DFT-r2SCAN gives a carbon-for-silicon substitution paired with a fluorine-for-oxygen substitution in alpha-quartz silica (ground-state configuration in each charge state) (remark: its two charges lie on unlike sites or axes; not checked against measurements) an acceptor level (0/-1) above E_v of 5.56 eV.
DFT-HSE06 gives Re on Mo's site in 2H-MoS2 in P63/mmc (remark: spin-orbit coupling matters here, and is left out; less sure for a partly filled d or f shell) a donor level (+1/0) above E_v of 0.93 eV and a donor level (+1/0) below E_c of 0.52 eV.
r2SCAN+rVV10 predicts that Hf_W defect in a free-standing 2H-WSe2 monolayer (remark: such values missed their lab check) has a donor level (+1/0) above E_v of -0.18 eV, a donor level (+1/0) below E_c of 1.88 eV, a position of the +1/0 defect transition level relative to E_vac of -5.52 eV, an acceptor level (0/-1) above E_v of 0.60 eV, an acceptor level (0/-1) below E_c of 1.10 eV and a position of the 0/-1 defect transition level relative to E_vac of -4.75 eV.
DFT-HSE06 predicts that an antimony-for-zinc substitution in zinc orthostannate (Zn2SnO4) in No. 91 (4c site, 4-fold coordinated by oxygen, average site–O distance 1.99 Å) (remark: the host's gap may be too narrow) has a transition level (+3/+1) above E_v of 1.84 eV and a transition level (+3/+1) below E_c of 1.49 eV.
DFT-HSE06 predicts that Si interstitial inside the layer of free-standing monolayer 2H-WS2 (remark: the same atoms are lower as another defect; such values missed their lab check) has a donor level (+1/0) above E_v of 0.45 eV, a donor level (+1/0) below E_c of 1.92 eV and a position of the +1/0 defect transition level relative to E_vac of -5.67 eV.
DD-r2SCAN gives an interstitial nitrogen atom paired with an interstitial oxygen atom in 4H-silicon carbide (ground-state configuration in each charge state) (remark: not checked against measurements) a transition level (+1/-1) above E_v of 1.73 eV, a ∂(ε(+1/-1) − E_VBM)/∂P of -2 meV/GPa and a d(E_C − E_T)/dp, +1/-1 level of 5 meV/GPa.
r2SCAN with HSE06 band edges gives a boron-for-oxygen substitution in ferroelectric lithium niobate (remark: the host's gap is unsure) a transition level (-1/-3) above E_v of 4.50 eV and a transition level (-1/-3) below E_c of 0.53 eV.
DFT-HSE06 gives vanadium (V, which isn't a vacancy) on Ti's site in anatase TiO2 in I41/amd (in its lowest form at each charge) (remark: not checked against measurements) an acceptor level (0/-1) above E_v of 3.00 eV, a ∂(ε(0/-1) − E_VBM)/∂P of 15 meV/GPa and a d(E_C − E_T)/dp, 0/-1 level of -16 meV/GPa.
DFT-HSE06 predicts that F on O's site in hexagonal La2O3 in P-3m1 (on the 1a site with 6 La + 6 O neighbours at a mean 2.94 Å) (remark: r2SCAN misplaces the host's 4f levels; a less sure level; may be too shallow; the host's gap may be too narrow; this method missed its lab check) has a donor level (+1/0) above E_v of 4.89 eV and a donor level (+1/0) below E_c of 0.39 eV.
DFT-r2SCAN predicts that a magnesium-for-gallium substitution paired with an interstitial fluorine atom in gallium nitride (GaN) (ground-state configuration in each charge state) (remark: not checked against measurements) has a double acceptor level (-1/-2) above E_v of 0.87 eV, a ∂(ε(-1/-2) − E_VBM)/∂P of -4 meV/GPa and a d(E_C − E_T)/dp, -1/-2 level of 39 meV/GPa.
DD-RSH-CAM predicts that an interstitial tantalum atom in HZO (HfZrO4) in No. 65 (remark: a lower state may be missing; spin-orbit coupling matters here, and is left out; less sure for a partly filled d or f shell; a charge may not be stable; this method missed its lab check) has a donor level (+1/0) above E_v of 5.18 eV and a donor level (+1/0) below E_c of 1.27 eV.
dielectric-dependent range-separated hybrid r2SCAN predicts that Sn on In's site beside a vacancy of Se in free-standing monolayer InSe (remark: the defect holds the carrier little better than the perfect sheet does; such values missed their lab check) has a double donor level (+2/+1) above E_v of -0.14 eV, a double donor level (+2/+1) below E_c of 3.32 eV and a position of the +2/+1 defect transition level relative to E_vac of -7.08 eV.